DFT results

Compound  System  Functional  Remark  ⁶⁷Zn quadrupole coupling constant (C_Q) [MHz]  Quadrupolar asymmetry
amorphous InGaZnO4 of low density (4.75 g/cm³)  Zn atom (bonded to 4 O at 1.86 to 2.13 Å), defect-free, quenched sample 5  DFT-r2SCAN  such values missed their lab check; a learned potential made the glass  -39.7  0.71